Computed values

r2SCAN+SOC run on Co2NiZnN in P4/mmm finished: total magnetic moment per atom = 0.61 Bohr magnetons per atom
DFT-LDA run on Ni2AuAg in Fm-3m, on the lattice of Ni2AuSn finished: total magnetic moment per atom = 0.10 Bohr magnetons per atom
r2SCAN meta-GGA run on Zr2Co2Ag in Immm, +0.75% biaxial strain in the (001) plane finished: total magnetic moment per atom = 0.16 Bohr magnetons per atom
DFT (PBEsol) run on Fe2CoPtNi2 in P4mm, -2.4% (110) biaxial strain finished: total magnetic moment per atom = 1.42 Bohr magnetons per atom
r2SCAN meta-GGA run on Heusler Co2MnGa in Fm-3m, uniaxially strained by +1.6% along [110] finished: total magnetic moment per atom = 1.10 Bohr magnetons per atom; vs experiment: unstrained Co2MnGa (L21, Fm-3m): saturation moment per atom 1.01 μB (spontaneous magnetisation at 4.2 or 5 K)
HSE06 hybrid DFT run on YbMn2Sb2 in P-3m1 (remark: not the ground state) finished: total magnetic moment per atom = 2.00 Bohr magnetons per atom
HSE06 hybrid DFT run on Rb2CuF5 in P4/mmm (remark: not the ground state) finished: total magnetic moment per atom = 0.25 Bohr magnetons per atom
optB86b-vdW run on Ni2GeO4 in Fd-3m, +1% (001) biaxial strain finished: total magnetic moment per atom = 0.57 Bohr magnetons per atom
r2SCAN meta-GGA run on TiCu2Ni2 in I4/mmm, on the lattice of TiCu2Al2 finished: total magnetic moment per atom = 0.46 Bohr magnetons per atom
DFT (PBEsol) run on ordered Fe3Sn0.5Si0.5 in P4/mmm finished: total magnetic moment per atom = 1.38 Bohr magnetons per atom
PBEsol+SOC run on Sr2AuCoSi2 in P-4m2 (remark: not the ground state) finished: total magnetic moment per atom = 0.19 Bohr magnetons per atom
DFT-LDA run on FeRhCoSi in F-43m, uniaxially strained by -1% along [001] finished: total magnetic moment per atom = 1.13 Bohr magnetons per atom
HSE06 hybrid DFT run on MnFeSi4 in P4/mmm finished: total magnetic moment per atom = 0.18 Bohr magnetons per atom
r2SCAN+SOC run on Sr2TiRuO6 in Fm-3m finished: total magnetic moment per atom = 0.20 Bohr magnetons per atom
LDA (VWN) run on Co4Zn in I4/m, under an applied pressure of 16 GPa finished: total magnetic moment per atom = 1.10 Bohr magnetons per atom
HSEsol run on Ti4NbCo in P4/mmm finished: total magnetic moment per atom = 0.12 Bohr magnetons per atom
PBEsol+SOC run on Ag2NiO2 in R-3m finished: total magnetic moment per atom = 0.11 Bohr magnetons per atom
LDA+U run on BaCo2F6 in P-31m finished: total magnetic moment per atom = 0.67 Bohr magnetons per atom
HSE06 hybrid DFT run on Lu6CoO12 in R-3 finished: total magnetic moment per atom = 0.16 Bohr magnetons per atom
PBEsol+D3(BJ) run on alpha-oxygen (O), under an applied pressure of 4.5 GPa finished: total magnetic moment per atom = 1.00 Bohr magnetons per atom
B1WC run on Gd3Rb2TlS6 in C2/m finished: total magnetic moment per atom = 1.75 Bohr magnetons per atom
DFT (PBEsol) run on CuMoF6 in R-3 finished: total magnetic moment per atom = 0.12 Bohr magnetons per atom
LDA+U run on ScMn2Si2 in I4/mmm finished: total magnetic moment per atom = 0.62 Bohr magnetons per atom
HSE06 hybrid DFT run on MnAu4 in C2/m (remark: not the ground state) finished: total magnetic moment per atom = 0.00 Bohr magnetons per atom; vs experiment: MnAu4 (Ni4Mo type, I4/m): saturation moment per atom 0.83 μB (0 K, ordered state)